DFT results

Calculations on the (001) face of Sr2Zn2As3 (C2/m) (Sr termination above As, from the bulk band edges) with HSE06 yield an ionization energy of 3.32 eV.
With r2SCAN, we obtain for the (100) surface of ScNbIr2Sb2 (Pmn21) (ending in ScNbIr2Sb2 over ScNbIr2Sb2, from the bulk band edges) an ionization energy of 4.17 eV.
With HSE06, we obtain for the (100) face of K3NdV2O8 (P2_1/m) (a half-occupied layer of K termination above O, from the bulk band edges) (remark: 4f levels left out) an ionization energy of 5.83 eV.
Calculations on the (11-20) face of NaNd3GeS7 (P6_3) (Nd termination above S, from the bulk band edges) with HSE06 (remark: 4f levels left out) yield an ionization energy of 5.10 eV.
With r2SCAN, we obtain for the (310) face of orthorhombic Bi2SiO5 (Cmc2_1) (O termination above O, from the bulk band edges) an ionization energy of 6.78 eV.
With HSE06, we obtain for the (010) face of LiGaO2 (Pna2_1) (LiGaO2 termination above LiGaO2, from the bulk band edges) an ionization energy of 7.94 eV.
Calculations on the (01-15) face of C18H6Ca3O12 (R-3) (O (out of CO3) termination above CO2 (out of CO3), H and HC3O, from the bulk band edges) with HSE06 yield an ionization energy of 7.83 eV.
With r2SCAN+U, we obtain for the (10-12) face of CoTiWO6 (P-31c) (2 O termination above 2 O and TiW, from the bulk band edges) an ionization energy of 7.15 eV.